First-principles data

formula	space group	case	method	remark	isotropic ¹³C hyperfine coupling a [MHz]	axial ¹³C hyperfine coupling b (A∥ = a + 2b) [MHz]
4H-carborundum	-	Sc-on-Si substitution complexed with a Ti-on-Si substitution (Sc_Si–Ti_Si), 4H polytype, charge 0, spin 1/2, on the quasi-cubic site of Si and the quasi-cubic site of Si, about C1 symmetry, nucleus: C with 4 Si at 1.87 to 1.90 Å, 2.8 Å from the atom with the most spin, the higher in isotropic coupling's size of 2 such	r²SCAN on HSE06 geometries	in a test radical the isotropic part was over 25% off the all-electron value	18.9	8.29
C	Fd-3m	Na on C's site, charge -1, spin 1, about C2v symmetry, nucleus: C with 4 C at 1.52 to 1.55 Å, 2.24 Å from the atom with the most spin, mean of 2 alike	r²SCAN on HSE06 geometries	in a test radical the isotropic part was over 25% off the all-electron value	23.3	2.47